Simulation summary

Task: estimate the DFT (r2SCAN) result for Cd₂MgSe₂Te (Immm, No. 71).
Answer: minimum optical phonon frequency ω_min at the Γ point (imaginary modes negative) 34.67 cm⁻¹

Q: What does DFT (PBEsol) give for manganese gallium tin silicide (Mn₆GaSn₂Si₃) (Cmmm, No. 65)?
A: The average volume per atom is 12.9 Å3/atom.

Task: estimate the r²SCAN+rVV10 result for Hf3MoSe5Te3 (P3m1).
Answer: electronic density of states near the Fermi level (within about 0.4 eV) 0.351 states/eV per atom

Q: What does DFT (PBEsol) give for In3As2Sb (I-4m2)?
A: The heat of formation is -0.14 eV/atom.

Q: What does DFT (PBEsol) give for ordered In₀.₆₂₅Al₀.₃₇₅P (Cm, No. 8)?
A: The bulk modulus B_0 is 74 GPa.

Q: What does HSE12 give for the Mo-Ru compound Mo₂Ru (P4/mmm, No. 123)?
A: The electronic density of states near the Fermi level (within about 0.2 eV) is 0.756 states/eV per atom.

Task: estimate the DFT (LDA) result for the Ti-Au-Zn-Al compound TiAuZnAl (Pmmm, No. 47).
Answer: computed energy band gap 0.00 eV

Q: What does hybrid DFT (HSE06) give for nickel boride (NiB₄) (R3̄m, No. 166) ((0001) biaxial strain, ε_∥ = +2%, ε_⊥ = 0)?
A: The minimum optical phonon frequency ω_min at the Γ point (imaginary modes negative) is 268.6 cm⁻¹.

Q: What does DFT (r2SCAN) give for cobalt nitride (Co₆N) (P3̄1m, No. 162)?
A: The minimum optical phonon frequency ω_min at the Γ point (imaginary modes negative) is 153.4 cm⁻¹.

Q: What does SevenNet-l3i5 (machine-learned potential) give for MoGeSi (C2/m, No. 12)?
A: The bulk modulus B_0 is 193 GPa.

Task: estimate the DFT (LDA) result for tin lead silicide (Sn₂PbSi₅) (P4̄2m, No. 111).
Answer: average volume per atom 25.4 Å3/atom

Task: estimate the hybrid DFT (HSE06) result for rhombohedral europium oxide fluoride (remark: doubtful).
Answer: computed energy band gap 3.36 eV

Q: What does MACE-MPA-0 (machine-learned potential) give for Hf2S (P63/mmc) (+1.5% biaxial strain in the (0001) plane, other dimensions held) (remark: without LO-TO splitting)?
A: The highest phonon wavenumber at q = 0 (without LO–TO splitting) is 273 cm⁻¹.

Q: What does hybrid DFT (HSE06) give for Al2S2Se (Imm2)?
A: The computed lowest direct bandgap is 2.168 eV.

Task: estimate the hybrid DFT (HSE06) result for LaPbSbO₆ (P312, No. 149) (under biaxial strain of +2% in the (112̄0) plane).
Answer: computed lowest direct bandgap 3.728 eV

Task: estimate the DFT (r2SCAN) result for potassium calcium zirconium sulfide (K₂CaZrS₄) (P2/m, No. 10).
Answer: heat of formation -1.93 eV/atom

Q: What does MACE-MPA-0 (machine-learned potential) give for BaMgGe (P4/nmm)?
A: The heat of formation is -0.54 eV/atom.

Task: estimate the EAM (force field) result for the Au-Ag compound AuAg₂ (C2/m, No. 12) (under biaxial strain of -2.25% in the (001) plane).
Answer: average volume per atom 16.7 Å3/atom

Task: estimate the hybrid DFT (HSE06) result for CsKCd₂SPo₂ (Cm, No. 8) (remark: without LO-TO splitting).
Answer: highest phonon wavenumber at q = 0 (without LO–TO splitting) 308 cm⁻¹

Task: estimate the hybrid DFT (HSE06) result for MgMn₂Se₂Te (Imm2, No. 44) (remark: not the ground state).
Answer: average volume per atom 28.5 Å3/atom

Q: What does evGW0@r²SCAN give for BaCu2HfS4 (I222)?
A: The computed energy band gap is 2.27 eV.

Q: What does mBEEF give for CuInSn (P63mc) (on the lattice of AuInSn)?
A: The electronic density of states near the Fermi level (within about 0.2 eV) is 0.462 states/eV per atom.

As measured, AgI (sphalerite, F-43m) has a static permittivity of 10.
Task: estimate the r²SCAN+D3(BJ) result for AgI (Fm-3m).
Answer: static dielectric constant κ 15.3

Task: estimate the MS2 result for Ga2AlAsSe3 (Cm).
Answer: conduction-band effective mass 0.13 m0

Task: estimate the BEEF-vdW result for D022 tantalum trialuminide (remark: without LO-TO splitting).
Answer: highest phonon wavenumber at q = 0 (without LO–TO splitting) 352 cm⁻¹

Q: What does DFT (r2SCAN) give for Ca2PtO4 (Cmmm)?
A: The heat of formation is -2.21 eV/atom.

Q: What does BEEF-vdW give for the Ta-Ni compound Ta₅Ni (C2/m, No. 12)?
A: The electronic density of states near the Fermi level (within about 0.2 eV) is 0.908 states/eV per atom.

Task: estimate the r²SCAN-L result for the Sr-Mg-Cu-Cd compound SrMgCu₂Cd₂ (P3̄m1, No. 164).
Answer: heat of formation -0.12 eV/atom

Q: What does r²SCAN+SOC give for cesium molybdenum fluoride (Cs₂MoF₅) (P4/mmm, No. 123) (under biaxial strain of -0.75% in the (001) plane) (remark: not the ground state)?
A: The net spin moment is 0.37 μB/atom.

Q: What does DFT (r2SCAN) give for the Ta-Ni compound TaNi (P4/nmm, No. 129)?
A: The electronic density of states near the Fermi level (within about 0.2 eV) is 0.503 states/eV per atom, the ⟨v_F⟩ is 4.559 10⁵ m/s, the ħω_p (directional average) is 4.843 eV, the basal-plane Drude plasma energy ħω_p is 5.234 eV, the c-axis unscreened plasma energy is 3.946 eV and the direction-averaged resistivity scaling figure of merit (ρ_0λ) is 10.63 10⁻¹⁶ Ω m².

Q: What does DFT (PBEsol) give for strontium zinc silicide (SrZnSi) (P6₃/mmc, No. 194) (constrained to the BaZnSi lattice)?
A: The c-axis resistivity scaling figure of merit (ρ_0λ) is 89.72 10⁻¹⁶ Ω m².

Task: estimate the LAK result for the Ti-Mo-Cu compound TiMoCu (P4/nmm, No. 129) (under biaxial strain of +1.5% in the (100) plane).
Answer: electronic density of states near the Fermi level (within about 0.2 eV) 0.471 states/eV per atom